Computed values

We ran vdW-DF3-opt2 on a 2D slab of Ge$_2$ZrF$_8$ (space group C2/m, no. 12) (1 monolayer) and found that its computed electronic band gap is 4.67 eV.
We ran DFT (PBEsol) on Al2GeS (space group I-42d) and found that its average electron effective mass is 0.31 m₀.
When SrRh2Bi2 (space group P21/m) is calculated with TM, the DOS within ~0.2 eV of E$_F$ is 0.630 states/eV per atom.
When manganese incorporated on the copper sublattice (site 1 of 4) in Cu$_8$YMg$_3$ (space group Cm, no. 8) (1/24 substitution) is calculated with BEEF-vdW, the DOS within ~0.4 eV of E$_F$ is 0.489 states/eV per atom, the degree of spin polarisation around E$_F$ is -5.48 %, the net spin magnetic moment per cell is 3.568 Bohr magnetons and the max. atomic spin moment m$_s$ is 3.314 Bohr magnetons.
We ran hybrid DFT (HSE06) on the (11-20) surface of Ba2AuN (space group R-3m) (6.0 Å film) and found that its mean nearest-neighbor separation is 2.746 Å, its film thickness (nucleus to nucleus) is 4.898 Å and its minimum distance between any two atoms is 2.386 Å.
We ran DFT (LDA) on a neutral zinc-on-mercury antisite defect (site 3 of 3) in ordered Hg$_{0.5}$Zn$_{0.5}$S (space group Pm, no. 6) (24-atom cell, μ$_i$ = μ$_i$(pure element)) (remark: doubtful: it includes the strain energy of another functional's geometry) and found that its E$_{form}$ is -1.01 eV.
When Cu$_2$RbBr$_3$ (space group Cmcm, no. 63) is calculated with SOGGA, the computed widest band gap in the vicinity of the Fermi level is 1.512 eV and the computed HOMO-LUMO energy gap ΔE$_{HL}$ is 1.512 eV.
When a (101)-oriented surface of Al$_5$Pt$_4$Rh (space group P4/m, no. 83) (t$_{film}$ = 11.3 Å) is calculated with HISS, the DOS within ~0.2 eV of E$_F$ is 0.252 states/eV per atom.
When Si$_{35}$C$_{34}$O (space group P3, no. 143) is calculated with DFT (r2SCAN), the a-axis lattice constant is 8.133 Å and the cell parameter along the c axis is 12.65 Å.
When niobium incorporated on the scandium sublattice in Pt$_2$ScY (space group Fm$\bar{3}$m, no. 225) (1/8 substitution) is calculated with MACE-MPA-0 (machine-learned potential), the substitutional energy is 2.23 eV.
We ran hybrid DFT (HSE06) on a (010)-oriented surface of Y$_2$Te$_3$ (space group Fddd, no. 70) (t$_{film}$ = 12.1 Å) and found that its computed minimum vertical band gap is 1.512 eV.
We ran DFT (PBEsol) on a (100)-oriented surface of Ti$_2$HfO (space group Cmmm, no. 65) (t$_{film}$ = 9.2 Å) and found that its E$_{surf}$ is 2.05 J m⁻².
When iron incorporated on the gallium sublattice (next to 4 N) in AlGa$_5$N$_4$P$_2$ (space group R3, no. 146) (1/10 substitution) is calculated with r2SCAN+rVV10, the substitutional energy is 1.36 eV.
We ran r2SCAN+SOC on mercury incorporated on the aluminum sublattice in AlTa$_3$C$_2$ MAX phase (12.5% Hg doping) and found that its DOS within ~0.4 eV of E$_F$ is 0.247 states/eV per atom.
We ran hybrid DFT (HSE06) on a neutral copper vacancy defect (7-fold site) in CuMgAs (space group P3m1, no. 156) (periodic cell with 54 atoms) (remark: doubtful: the average over energy may be far from the value at the Fermi level itself, and can even change the other way) and found that its DOS within ~0.4 eV of E$_F$ is 0.053 states/eV per atom.
When a neutral titanium vacancy defect in TaTi$_3$N (space group Pm$\bar{3}$m, no. 221) (periodic cell with 40 atoms) is calculated with r2SCAN+D3(BJ), the DOS within ~0.4 eV of E$_F$ is 0.697 states/eV per atom.